Computed values

Bi4Lu4Na8HTe16 (C2/m), no spin / r2SCAN+rVV10 / mean atomic volume 30.3 Å^3/atom
Al2CdSiP4 (Pc) / r2SCAN+rVV10 / mean atomic volume 20.7 Å^3/atom